Calculated properties

| compound | space group | case | method | remark | result |
|---|---|---|---|---|---|
| c-BN | - | vacant nitrogen site next to a silicon-on-boron substitution (VN–SiB), charge -1, spin 1/2, about C1 symmetry, nucleus: N with 4 B at 1.55 to 1.58 Å, 1.55 Å from the atom with the most spin | PBEsol on HSE06 geometries | the sign means little, as η is near 1 | e²Qq/h (¹⁴N) -0.29 MHz |
| wurtzite AlN | P63mc | Ca on Al's site next to a vacancy of N, charge -1, spin 1/2, about C1 symmetry, nucleus: N with 4 Al at 1.86 to 1.91 Å, 4.91 Å from the atom with the most spin | r²SCAN on HSE06 geometries | - | e²Qq/h (¹⁴N) 0.15 MHz; ∫(ρ↑ − ρ↓) dV over the atom's Voronoi cell 0.056 electrons |